* orthorhombic Li4BaCd in Cmcm: r2SCAN frequency of the softest optical mode at the Brillouin-zone center 34 1/cm, maximum zone-center phonon frequency without the nonanalytic correction 326 1/cm, vibrational frequency of barium moving in phase with its own copies 58 1/cm
* Au3N in Pm-3m: r2SCAN mass density 12.80 g cm⁻³, energy relative to competing phases 836 meV/atom, cohesive energy 2.93 eV per atom
* rhombohedral HgHfF6 in R-3, gap: own, wavelength: 589, thickness: 500: r2SCAN with independent particles and r2SCAN's gap, where absorption reaches 1 per μm (remark: by direct transitions alone, 0.56 eV above the indirect gap) absorption onset (α = 1 μm⁻¹) 4.77 eV
* hexagonal SrYNi2P2 in P6_3/mmc: r2SCAN formation energy per atom -1.15 eV per atom